| formula | space group | system | theory | remark | result | measured |
|---|---|---|---|---|---|---|
| ScGeSbTe4 | P1 | neutral V_{Te} defect (next to 2 Ge and 3 Sb), vs. pure elements, 28 atoms/cell | DFT-PBEsol | - | energy of formation 1.3 eV | - |
| Zr4SnSe10 | C2/m | sheet, 2 layers | r2SCAN+D3(BJ) | - | ionization potential 6.1 eV | - |
| ScPS4 | - | Pb_{Sc} defect in a sheet, site fraction 1/6 | optPBE-vdW | doubtful: it includes the strain energy of another functional's geometry | energy of substitution 4.8 eV | - |
| HfZr2Co | Cmc21 | - | DFT-HSE06 | - | density of states N(E) averaged over approximately EF ± 0.4 eV 0.923 states/eV per atom; ΔE_mix vs. Cmcm Zr3Co and Cmcm Hf3Co 5.680 meV per atom | - |
| Rh2O3(II)-type Ga2O3 | - | - | HISS | - | computed minimum vertical band gap 5.623 eV | Ga2O3 (β, C2/m): smallest direct gap = 4.9 eV (ARPES) |
| Bi2ZnPd9 | P4/mmm | Cd_{Pd} defect (site 4 of 4), 5.56% Cd doping | DFT-r2SCAN | - | density of states N(E) averaged over approximately EF ± 0.4 eV 0.372 states/eV per atom | - |
| NbCoAl | Amm2 | neutral Co vacancy (site 1 of 3), 36-atom cell, from the pure elements | vdW-DF-C09 | doubtful: it includes the strain energy of another functional's geometry | energy of formation 2.5 eV | - |
| (11-20)-oriented MAX-phase AlHf2C surface | - | film thickness 8.1 Å | HSE12 | - | computed band gap 0.0 eV | - |
| AgAlO2 | Pna21 | Zn substituting for Al, 1 in 8 | r2SCAN+rVV10 | - | energy of substitution 6.0 eV | - |
| MoTa7 | P-1 | - | r2SCAN+SOC | - | density of states N(E) averaged over approximately EF ± 0.4 eV 1.175 states/eV per atom | - |
| B2 GaCo | - | Zr_{Ga} defect, site fraction 1/16 | MACE-MPA-0 (machine-learned potential) | - | energy of substitution -0.1 eV | - |
| Cu4Zn2SnGeSeS3Te4 | Cm | - | PET-OMat-S (machine-learned potential) | - | incompressibility 54 GPa | - |
| Pd7In3 | C2/m | (110) surface, 7.8 Å film | r2SCAN+SOC | doubtful: it includes the strain energy of another functional's geometry | surface energy γ 1.5 J/m2 | - |
| (100)-oriented Ga2PdCaGe surface | I4mm | film thickness 8.2 Å | DFT-HSE06 | - | computed band gap 0.0 eV | - |
| Mo2Ti2CN3 | P3m1 | Nb_{Ti} defect (next to 3 C and 3 N), site fraction 1/8 | DFT-r2SCAN | - | highest spin magnetic moment among all atomic sites 0.422 μB | - |
| In3Rh2La3 | P31m | neutral In_{Rh} defect, vs. pure elements, 24 atoms/cell | PET-OMAD-S (machine-learned potential) | - | energy of formation 0.8 eV | - |